Computed values

PbFe2O4 (Cc), +1.5% shear strain between [010] and [001] / DFT-PBE / net magnetic moment μ: 0.0 μ_B/atom
cubic perovskite barium zirconate, -1.2% uniaxial strain parallel to [001] / MACE-MPA-0 (machine-learned potential) / strain energy E_s: 1.798 meV/atom / uniaxial stress σ (positive in tension): -3.164 GPa
SnGe₂Se₃ (C2/m), under 1.5 GPa / DFT-PBE / lattice parameter a: 21.09 Å / lattice parameter b: 4.059 Å / lattice constant c: 7.066 Å / density ρ: 5.831 g/cm³ / mean NN distance: 2.821 Å / shortest Ge nearest-neighbour distance: 2.792 Å
HfTiVN₃ (I4mm), (001) plane strained biaxially by +0.5% / MACE-MPA-0 (machine-learned potential) / strain energy E_s: 0.821 meV/atom / average in-plane stress (σ_xx + σ_yy)/2 (tensile > 0): 2.529 GPa
BaSrTi2O6 (P4/mmm) / DFT (LDA) (remark: doubtful) / direction-averaged hole mass m_h (harmonic mean): 1.076 mₑ
InBNAs (P-6m2), under 0.5 GPa / r2SCAN+D3(BJ) / lattice parameter a: 3.461 Å / lattice constant c: 7.340 Å / density ρ: 4.680 g/cm³ / mean NN distance: 1.998 Å / mean bond length between the In site and its 3 nearest neighbours: 1.998 Å
TiSnSe₄ (P2/m) / r2SCAN+D3(BJ) / mean density of states in a window of roughly ±0.2 eV centred on E_F: 0.228 states/eV per atom
Pd3NiGe2Si2 (Pm), -1.5% uniaxial strain along [100] / DFT-PBE / volume per atom: 15 Å^3/atom
MgSnN2 (R3m) / PW91 / volume per atom: 15 Å^3/atom
ordered Hf₁.₅Zr₀.₅NbN₃ (P3m1), (0001) plane strained biaxially by -2% / DFT (LDA) / computed energy band gap: 0.0 eV
ZrVSi₂ (Pmmm) / DFT-r2SCAN / ΔE_f: -0.3 eV per atom
CaPbTi2O6 (P4/mmm) / DFT-r2SCAN (remark: doubtful) / average electron effective mass: 0.67 mₑ